Ca2Zn5Al3 (space group #115) by r²SCAN -> unscreened Drude plasma energy 6.03 eV, minimum unscreened plasma energy over polarizations 5.64 eV, lowest volume plasmon energy Ep 12.60 eV, −Re(ε)/Im(ε) at a wavelength of 633 nm 0.24, total solar absorptance of an opaque surface 32 %, visible light transmittance of a 10 nm film 23 %
Pd3InSb2 (space group #63) by r²SCAN -> unscreened Drude plasma energy 4.89 eV, minimum unscreened plasma energy over polarizations 4.60 eV, lowest volume plasmon energy Ep 11.52 eV, −Re(ε)/Im(ε) at a wavelength of 633 nm 0.63, total solar absorptance of an opaque surface 32 %, visible light transmittance of a 10 nm film 29 %
Zr5Pt (space group #8) by r²SCAN -> unscreened Drude plasma energy 2.73 eV, minimum unscreened plasma energy over polarizations 2.25 eV, lowest volume plasmon energy Ep 15.46 eV, −Re(ε)/Im(ε) at a wavelength of 633 nm 0.12, total solar absorptance of an opaque surface 37 %, visible light transmittance of a 10 nm film 19 %
ScNi4B4 (space group #137) by r²SCAN -> unscreened Drude plasma energy 3.94 eV, minimum unscreened plasma energy over polarizations 3.80 eV, lowest volume plasmon energy Ep 20.70 eV, −Re(ε)/Im(ε) at a wavelength of 633 nm 0.07, total solar absorptance of an opaque surface 41 %, visible light transmittance of a 10 nm film 24 %
LaRhPt2 (space group R-3m) by r²SCAN -> unscreened Drude plasma energy 2.92 eV, minimum unscreened plasma energy over polarizations 2.71 eV, lowest volume plasmon energy Ep 10.76 eV, −Re(ε)/Im(ε) at a wavelength of 633 nm 0.18, total solar absorptance of an opaque surface 37 %, visible light transmittance of a 10 nm film 18 %
Zr2TiZn5 (space group #139) by r²SCAN -> unscreened Drude plasma energy 3.21 eV, minimum unscreened plasma energy over polarizations 1.97 eV, lowest volume plasmon energy Ep 15.09 eV, −Re(ε)/Im(ε) at a wavelength of 633 nm 0.06, total solar absorptance of an opaque surface 44 %, visible light transmittance of a 10 nm film 23 %
BaPt2Cu (space group #160) by r²SCAN -> unscreened Drude plasma energy 4.25 eV, minimum unscreened plasma energy over polarizations 2.51 eV, lowest volume plasmon energy Ep 20.79 eV, total solar absorptance of an opaque surface 50 %, visible light transmittance of a 10 nm film 40 %, hyperbolic bandwidth 0.05 eV
MgNbRu2 (space group #225) by r²SCAN -> unscreened Drude plasma energy 5.00 eV, lowest volume plasmon energy Ep 16.39 eV, total solar absorptance of an opaque surface 43 %, visible light transmittance of a 10 nm film 16 %, average interband ε₂ between 800 and 2500 nm 24
Ba3Rh2Zn4 (space group #12) by r²SCAN -> unscreened Drude plasma energy 2.75 eV, minimum unscreened plasma energy over polarizations 2.32 eV, lowest volume plasmon energy Ep 9.68 eV, −Re(ε)/Im(ε) at a wavelength of 633 nm 0.21, total solar absorptance of an opaque surface 42 %, visible light transmittance of a 10 nm film 30 %
ordered Ba0.5Ca0.5AgIn (space group #164) by r²SCAN -> unscreened Drude plasma energy 3.55 eV, minimum unscreened plasma energy over polarizations 1.90 eV, lowest volume plasmon energy Ep 9.41 eV, −Re(ε)/Im(ε) at a wavelength of 633 nm 0.50, total solar absorptance of an opaque surface 41 %, visible light transmittance of a 10 nm film 35 %
Th2Ru2Tl (space group #65) by r²SCAN -> unscreened Drude plasma energy 4.41 eV, minimum unscreened plasma energy over polarizations 2.84 eV, lowest volume plasmon energy Ep 13.41 eV, total solar absorptance of an opaque surface 43 %, visible light transmittance of a 10 nm film 20 %, hyperbolic bandwidth 0.00 eV
Sc2MnCo3 (space group P63/mmc) by r²SCAN -> unscreened Drude plasma energy 3.10 eV, lowest volume plasmon energy Ep 14.41 eV, −Re(ε)/Im(ε) at a wavelength of 633 nm 0.12, total solar absorptance of an opaque surface 39 %, visible light transmittance of a 10 nm film 20 %, hyperbolic bandwidth 0.00 eV
RhPtZn4Ge2 (space group #187) by r²SCAN -> unscreened Drude plasma energy 4.84 eV, minimum unscreened plasma energy over polarizations 1.89 eV, lowest volume plasmon energy Ep 16.89 eV, total solar absorptance of an opaque surface 45 %, visible light transmittance of a 10 nm film 21 %, hyperbolic bandwidth 0.00 eV
FeNi (space group #227) by r²SCAN -> unscreened Drude plasma energy 6.75 eV, lowest volume plasmon energy Ep 6.79 eV, −Re(ε)/Im(ε) at a wavelength of 633 nm 0.17, total solar absorptance of an opaque surface 32 %, visible light transmittance of a 10 nm film 19 %, average interband ε₂ between 800 and 2500 nm 25
Sr3LaPd8 (space group #160) by r²SCAN -> unscreened Drude plasma energy 3.04 eV, minimum unscreened plasma energy over polarizations 2.96 eV, lowest volume plasmon energy Ep 8.14 eV, −Re(ε)/Im(ε) at a wavelength of 633 nm 0.16, total solar absorptance of an opaque surface 46 %, visible light transmittance of a 10 nm film 28 %
RhPd3Pt2 (space group #123) by r²SCAN -> unscreened Drude plasma energy 6.63 eV, minimum unscreened plasma energy over polarizations 6.05 eV, −Re(ε)/Im(ε) at a wavelength of 633 nm 1.0, total solar absorptance of an opaque surface 21 %, visible light transmittance of a 10 nm film 18 %, hyperbolic bandwidth 0.00 eV
Pt7Cu (space group Fm-3m) by r²SCAN -> unscreened Drude plasma energy 7.37 eV, −Re(ε)/Im(ε) at a wavelength of 633 nm 1.1, total solar absorptance of an opaque surface 20 %, visible light transmittance of a 10 nm film 19 %, average interband ε₂ between 800 and 2500 nm 49
BaPdInGe2 (space group I4mm) by r²SCAN -> unscreened Drude plasma energy 4.31 eV, lowest volume plasmon energy Ep 11.60 eV, −Re(ε)/Im(ε) at a wavelength of 633 nm 0.40, total solar absorptance of an opaque surface 37 %, visible light transmittance of a 10 nm film 36 %, hyperbolic bandwidth 0.00 eV
Sn3P4 (space group R-3m) by r2SCAN+rVV10 -> unscreened Drude plasma energy 2.48 eV, minimum unscreened plasma energy over polarizations 2.42 eV, lowest volume plasmon energy Ep 16.21 eV, total solar absorptance of an opaque surface 54 %, visible light transmittance of a 10 nm film 24 %, hyperbolic bandwidth 0.00 eV
Sc2HfB6 (space group #191) by r²SCAN -> unscreened Drude plasma energy 5.11 eV, minimum unscreened plasma energy over polarizations 4.55 eV, lowest volume plasmon energy Ep 1.55 eV, above-plasmon transparency window width 0.00 eV, total solar absorptance of an opaque surface 47 %, visible light transmittance of a 10 nm film 38 %
Mg14ZnSb (space group #38) by r²SCAN -> unscreened Drude plasma energy 4.59 eV, minimum unscreened plasma energy over polarizations 4.27 eV, lowest volume plasmon energy Ep 11.58 eV, −Re(ε)/Im(ε) at a wavelength of 633 nm 1.9, total solar absorptance of an opaque surface 15 %, visible light transmittance of a 10 nm film 19 %
SrNiAs (space group P-6m2) by r²SCAN -> unscreened Drude plasma energy 4.25 eV, minimum unscreened plasma energy over polarizations 1.36 eV, lowest volume plasmon energy Ep 13.41 eV, onset of interband transitions 0.52 eV, total solar absorptance of an opaque surface 50 %, visible light transmittance of a 10 nm film 51 %
Ca8Mg2Cu (space group #12) by r²SCAN -> unscreened Drude plasma energy 3.22 eV, minimum unscreened plasma energy over polarizations 3.12 eV, lowest volume plasmon energy Ep 9.23 eV, −Re(ε)/Im(ε) at a wavelength of 633 nm 1.5, total solar absorptance of an opaque surface 28 %, visible light transmittance of a 10 nm film 59 %
Zr2Rh (space group #139) by r²SCAN -> unscreened Drude plasma energy 4.11 eV, minimum unscreened plasma energy over polarizations 3.60 eV, lowest volume plasmon energy Ep 11.84 eV, total solar absorptance of an opaque surface 39 %, visible light transmittance of a 10 nm film 17 %, hyperbolic bandwidth 0.00 eV
PrNiSi2 (space group Cmcm) by r²SCAN -> unscreened Drude plasma energy 4.60 eV, minimum unscreened plasma energy over polarizations 3.58 eV, lowest volume plasmon energy Ep 15.97 eV, total solar absorptance of an opaque surface 47 %, visible light transmittance of a 10 nm film 27 %, hyperbolic bandwidth 0.00 eV
Ca2Cu4GeP3 (space group #115) by r²SCAN -> unscreened Drude plasma energy 3.43 eV, minimum unscreened plasma energy over polarizations 1.86 eV, lowest volume plasmon energy Ep 16.25 eV, total solar absorptance of an opaque surface 50 %, visible light transmittance of a 10 nm film 47 %, hyperbolic bandwidth 0.00 eV
LiMgPtSb (space group #216) by r²SCAN -> unscreened Drude plasma energy 2.50 eV, total solar absorptance of an opaque surface 55 %, visible light transmittance of a 10 nm film 27 %, average interband ε₂ between 800 and 2500 nm 14
TaPd5Cu2 (space group #139) by r²SCAN -> unscreened Drude plasma energy 3.39 eV, minimum unscreened plasma energy over polarizations 3.22 eV, lowest volume plasmon energy Ep 8.92 eV, −Re(ε)/Im(ε) at a wavelength of 633 nm 0.01, total solar absorptance of an opaque surface 39 %, visible light transmittance of a 10 nm film 14 %
ordered Nb5Sn1.5Ge1.5 (space group #42) by r²SCAN -> unscreened Drude plasma energy 2.71 eV, minimum unscreened plasma energy over polarizations 2.44 eV, lowest volume plasmon energy Ep 19.40 eV, total solar absorptance of an opaque surface 43 %, visible light transmittance of a 10 nm film 21 %, hyperbolic bandwidth 0.00 eV
BaSn (space group #141) by r²SCAN -> unscreened Drude plasma energy 2.20 eV, minimum unscreened plasma energy over polarizations 0.65 eV, lowest volume plasmon energy Ep 10.12 eV, total solar absorptance of an opaque surface 58 %, visible light transmittance of a 10 nm film 31 %, hyperbolic bandwidth 0.06 eV
Sc2TiMnSi2 (space group #115) by r²SCAN -> unscreened Drude plasma energy 2.47 eV, minimum unscreened plasma energy over polarizations 1.32 eV, lowest volume plasmon energy Ep 16.35 eV, total solar absorptance of an opaque surface 49 %, visible light transmittance of a 10 nm film 27 %, hyperbolic bandwidth 0.00 eV
Ti5PtZn2 (space group #139) by r²SCAN -> unscreened Drude plasma energy 3.36 eV, minimum unscreened plasma energy over polarizations 1.31 eV, lowest volume plasmon energy Ep 14.06 eV, −Re(ε)/Im(ε) at a wavelength of 633 nm 0.19, total solar absorptance of an opaque surface 40 %, visible light transmittance of a 10 nm film 28 %